Task: estimate the LAK result for FeMo3Al2 (P3m1) (remark: not the ground state; doubtful: it includes the strain energy of another functional's geometry).
Answer: formation energy referenced to the P$\bar{3}$m1 phases of Fe$_2$Al and Mo$_2$Al 107.8 meV per atom